NiFeHfO5 (P21/c) by r2SCAN+U => mean atomic volume 10.3 Å^3/atom
KCu2Ni2S3 (P4mm) by DFT-r2SCAN => mean atomic volume 16.6 Å^3/atom
Ga(CO3)F (Pnnm) by r2SCAN+rVV10 => mean atomic volume 11.0 Å^3/atom
Pb3Se4 (I212121) by r2SCAN+rVV10 => mean atomic volume 28.3 Å^3/atom